Calculated properties

Compound	Space group	System	Functional	Remark	Result
reaction Mo(CH2CHCH2)Cp(CO)2* → Mo(CH2CHCH)Cp(CO)2* + H* on Mo(110) precovered with 9.1 CO per nm²	-	simulation cell of 1.75 nm² in the surface plane	RPBE//rev-vdW-DF2	the reactant is unbound in this method, so this means little	Ea from the adsorbed reactant 0.53 eV
nitrogen on the oxygen site near the interface of a-Al₂O₃ on a-In₃GaZn₂O₈	-	d_int = 2.4 Å (in a-In₃GaZn₂O₈, from interface #1)	HISS	one site in one model; the glass itself may hold the carrier; the same calculation in HSE06 missed its lab check	Fermi level above the amorphous In₃GaZn₂O₈ VBM at which charge states 0 and -1 have equal formation energy 2.93 eV
alpha-Ga2O3	R-3c	C on O's site, charge -1, 1 unpaired electron, no free-carrier scattering, 1e20 defects/cm³, averaged over directions	PBEsol (partly with r²SCAN force constants) + T-matrix and Boltzmann transport	the same calculation in r2SCAN missed its lab check on dopants that give free carriers; the defect's scattering is probably a little low; leaves out scattering by the defect's spin or reorientation; the change in the bonds probably reaches beyond the atoms calculated	kL (T = 300 K, boundary scattering length 20 nm) 5.46 W/m-K; kL (T = 300 K, boundary scattering length 100 nm) 8.32 W/m-K; kL (T = 300 K, boundary scattering length 1000 nm) 12.2 W/m-K
clean InP(110)	-	etch step SOCl2(g) → 2 Cl (each on 1 In) + SO (on 1 In and 1 P) (SOCl2 breaking its S-Cl bond), lateral cell area of 1.47 nm²	RPBE//r²SCAN+rVV10	not checked against measurements	initial-state adsorption energy E_ads (negative values indicate binding) 0.23 eV; reaction energy referenced to the separated reactants -1.27 eV
gaseous B(PH3)	-	name: (phosphine)boron	binary-encounter-Bethe (BEB) theory on Hartree-Fock orbitals with an ωB97M-V threshold	this method missed its lab check; a ground state's spin is unsure	maximum total electron-impact ionization cross section 7.56 Å²
HZO	Pc	Al-Al pair (AlZr–AlHf), polar orthorhombic phase, Hf and Zr in alternate (001) planes, charge -1, spin 1/2, about C1 symmetry, nucleus: Al with 6 O at 1.85 to 1.99 Å, part of the defect, 1.99 Å from the atom with the most spin	PBEsol on HSE06 geometries	this charge is never the stable one; the isotropic part lacks core polarization	²⁷Al isotropic hyperfine coupling constant -20.6 MHz; axial part b of the aluminum-27 hyperfine interaction (A∥ = A_iso + 2b) 0.59 MHz
TaN(001)/a-Al₂O₃/TaN(001) MIM structure with 4.8 added oxygen atoms per nm²	-	added O atom (bonded to 1 Ta at 1.77 Å and 1 Al at 1.91 Å with an angle of 168°; 2.0 Å into the amorphous Al2O3 from the electrode's outer plane) at interstitial O (2.0 Å into the amorphous Al2O3 from the electrode's outer plane) in a stack	r²SCAN ΔSCF	atoms' shifts narrowly missed their lab check; one small model of the interface; the stack has a lower, rebuilt form; includes a wider rearrangement of the stack; atoms move off their sites; the oxide's binding energies are probably too high	O 1s XPS peak position in binding energy (EF = 0, calibrated to one measured peak) 530.41 eV
sublimation Pb2(hmds)2(OiPr)2(s) → Pb2(hmds)2(OiPr)2(g)	-	molecular crystal, space group P1̄, Z = 1 in the primitive cell	rev-vdW-DF2	this method missed its lab check on differences between like compounds; this functional's sublimation energies depend on the pseudopotentials	magnitude of the static lattice energy (vibrations neglected) 149.7 kJ mol⁻¹; molar sublimation enthalpy Δ_subH_m(298 K) 147.4 kJ mol⁻¹; static sublimation energy without molecular relaxation 158.4 kJ mol⁻¹; monomer relaxation energy E(optimized) − E(crystal geometry) -8.7 kJ mol⁻¹
the aqueous cleavage of the Si-H bond of SiH-H on an edge of a ten-atom cage cut from silicon and capped with H, as on a (100) face (a cluster model of silicon) by acid hydrolysis with H3O⁺	-	3 further explicit waters, etchant at 1 mol/L, direct path with no adduct	ωB97M-V/SMD//B3LYP-D4	this method missed its lab check; probably too high, as the hydronium must stay beside the bond	gas-phase electronic contribution to ΔG‡ at 25 °C 54.6 kJ mol⁻¹; continuum solvation term of the activation Gibbs energy ΔG‡ at 25 °C 24.4 kJ mol⁻¹; ZPE contribution to ΔG‡ at 25 °C -0.7 kJ mol⁻¹; thermal enthalpy correction to ΔG‡ (excluding ZPE) at 25 °C -1.0 kJ mol⁻¹; −TΔS‡ at 25 °C 57.7 kJ mol⁻¹
Ir(111) (clean)	-	band of the Ir-F stretch of F bonded to Ir (one mode per cell) at the reacting site before the step F* + SiF3* → SiF4 (earlier: SiF4 dissociates at its bond to F), lateral cell size 1.0 nm²	r²SCAN+rVV10	not checked against measurements	IR intensity per cell with the field normal to the surface 18 km/mol
non-crystalline In–Ga–Zn oxide with [In]:[Ga]:[Zn] = 5:1:6	-	Zn atom (bonded to 6 O at 2.01 to 2.44 Å), pristine, quenched model 7	r²SCAN with semicore states	such values missed their lab check; a learned potential made the glass	⁶⁷Zn quadrupole coupling constant (C_Q) -20.7 MHz
reaction Al(iPr-amd)(C₂H₅)* → Al(C₂H₅)* + iPr-amd* on Al-terminated NiAl(100)	-	iPr-amd: N,N'-diisopropylacetamidinate	harmonic transition-state theory on rev-vdW-DF2	this method missed its lab check on barriers; DFT didn't follow the whole path	log10 of the forward rate coefficient in s⁻¹ at 200 °C 3.8; log10 of the forward rate coefficient in s⁻¹ at 300 °C 5.5; log10 of the forward rate coefficient in s⁻¹ at 400 °C 6.7; log₁₀(k_−1/s⁻¹), reverse step, per site with θ = 1 for each reacting adsorbate, T = 300 °C -0.4